An Al–vacancy defect pair (AlGa–VGa) in monoclinic indium gallium zinc oxide InGaZnO₄ in P2/m (ordered-cation model, N↑ − N↓ equivalent to 0 μB at q = -1 and 1 μB at q = -2, q = -1 not in its lowest-energy configuration but a metastable one) was studied in HSE06 hybrid DFT (remark: one charge is never the lowest (negative U); a lower electronic state was found), where its transition level above valence band (-1/-2) equals 0.15 eV and its transition level below conduction band (-1/-2) equals 2.87 eV.

Cl adatom on free-standing monolayer 2H-WTe₂ was studied in dielectric-dependent range-separated hybrid r2SCAN (remark: such values missed their lab check), where its transition level above valence band (+1/0) equals 0.45 eV, its transition level below conduction band (+1/0) equals 1.45 eV, its transition level relative to the vacuum level (+1/0) equals -4.75 eV, its transition level above valence band (0/-1) equals 0.66 eV, its transition level below conduction band (0/-1) equals 1.24 eV and its transition level relative to the vacuum level (0/-1) equals -4.54 eV.

Cr on Zn's site in zinc-blende ZnS in F-43m (net spin 4 μB at charge 0 and 5 μB at charge -1) was studied in r2SCAN meta-GGA (remark: this method missed its lab check), where its transition level above valence band (0/-1) equals 2.11 eV and its transition level below conduction band (0/-1) equals 0.60 eV. When ZnS (phase not stated) is measured, the defect level above the valence band is 2.78 eV (for Cr, single acceptor (0/-), optical value) and the defect level above the valence band is 2.48 eV (for Cr, acceptor (-/0), substitutional on cation site).

Within DD-r2SCAN, a C–C defect pair (CO–CSi) in low quartz (O₂Si) (energetically preferred configuration in each charge state) (remark: not checked against measurements) is found to have a transition level above valence band (+1/0) of 5.17 eV.

Within r2SCAN with HSE06 band edges, a Ni substitutional on Hf (NiHf) in hafnon (HfO₄Si) (remark: less sure for a partly filled d or f shell; the host's gap may be too narrow; this method missed its lab check) is found to have a transition level above valence band (-1/-2) of 2.00 eV and a transition level below conduction band (-1/-2) of 5.25 eV.

Within r2SCAN meta-GGA, substitutional Tc (TcC) in cubic C in Fd3̄m (net magnetization 2 μB (q = +1), 1 μB (q = 0)) (remark: this method missed its lab check) is found to have a transition level above valence band (+1/0) of 0.84 eV and a transition level below conduction band (+1/0) of 3.52 eV.

Interstitial Pt (Ptᵢ) in alpha-Al₂O₃ (net magnetization 1 μB (q = +3), 0 μB (q = +2)) was studied in HISS (remark: the same atoms are lower as another defect; this method missed its lab check), where its transition level above valence band (+3/+2) equals 3.36 eV and its transition level below conduction band (+3/+2) equals 6.08 eV.

Within r2SCAN+rVV10 with HSE06 band edges, interstitial Pt in MgZnSe2 in P-4m2 (an ordered alloy) (remark: a lower state may be missing; spin-orbit coupling matters here, and is left out; less sure for a partly filled d or f shell; a charge may not be stable; the host's gap may be too narrow) is found to have a transition level above valence band (+2/+1) of 0.42 eV, a transition level below conduction band (+2/+1) of 2.52 eV, a transition level above valence band (+1/0) of 0.67 eV and a transition level below conduction band (+1/0) of 2.28 eV.

C on Al's site in wurtzite AlN in P63mc (net spin 1 μB at charge 0 and 0 μB at charge -1) was studied in HISS (remark: this method missed its lab check), where its transition level above valence band (0/-1) equals 4.62 eV and its transition level below conduction band (0/-1) equals 2.00 eV.

Within DD-RSH-CAM, interstitial Ru (Ruᵢ) in rutile F₂Mg (remark: a lower state may be missing; less sure for a partly filled d or f shell; an unsure finite-size correction; the carriers may be the host's own; a charge may not be stable; the host's gap may be too wide; this method missed its lab check) is found to have a transition level above valence band (+5/+4) of 1.03 eV and a transition level below conduction band (+5/+4) of 13.18 eV.

Within r2SCAN+rVV10 with HSE06 band edges + a hydrogenic model with r2SCAN's band mass, Er on Ge's site in Ge4Se3S in P-1 (an ordered alloy, on the 2i site with 1 S + 2 Se neighbours at a mean 2.53 Å) (remark: this method missed its lab check; 4f levels left out) is found to have a transition level above valence band (+1/0) of 1.44 eV and a transition level below conduction band (+1/0) of 0.01 eV.

Within HSE06 hybrid DFT, a Gd substitutional on Al (GdAl) in B3 AlP (remark: not converged with the cell's size; a charge may not be stable; 4f levels left out) is found to have a transition level above valence band (+2/+1) of 0.09 eV and a transition level below conduction band (+2/+1) of 2.20 eV.

A Cd substitutional on As (CdAs) in monoclinic As₂Se₃ in P2₁/c (site 4e (3 × Se, mean bond length 2.42 Å)) was studied in HSE06 hybrid DFT (remark: a charge may not be stable; not checked against measurements), where its transition level above valence band (+3/+1) equals 0.16 eV and its transition level below conduction band (+3/+1) equals 1.88 eV.

Within HISS, Zn on Ga's site next to a vacancy of Ga in wurtzite GaN in P63mc (net spin 3 μB at charge -1 and 2 μB at charge -2) (remark: the spin is unsure; the pair isn't bound at some charges; this method missed its lab check) is found to have a transition level above valence band (-1/-2) of 2.10 eV and a transition level below conduction band (-1/-2) of 1.96 eV.

C on N's site next to a vacancy of N in beta-Si3N4 in P63/m (on the N site with 3 Si neighbours at a mean 1.73 Å and the N site with 3 Si neighbours at a mean 1.74 Å, net spin 1 μB at charge -1 and 0 μB at charge -2, in a metastable form at charge -2) was studied in HISS (remark: the pair isn't bound at some charges; this method missed its lab check), where its transition level above valence band (-1/-2) equals 4.49 eV and its transition level below conduction band (-1/-2) equals 2.14 eV.

Within r2SCAN with HSE06 band edges, Nb on Al's site in InAl7N8 in Cm (an ordered alloy, on the 4b site with 4 N neighbours at a mean 1.90 Å) (remark: less sure for a partly filled d or f shell; the host's gap may be too narrow) is found to have a transition level above valence band (+2/+1) of 2.69 eV, a transition level below conduction band (+2/+1) of 1.84 eV, a transition level above valence band (+1/0) of 3.50 eV and a transition level below conduction band (+1/0) of 1.03 eV.